{"formula": "tetragonal K2CoWO2(PO4)2", "sg": "P4_12_12, No. 92", "xc": "hybrid DFT (HSE06)", "size of the largest magnetic moment inside any cobalt atomic sphere [μ_B]": 2.63}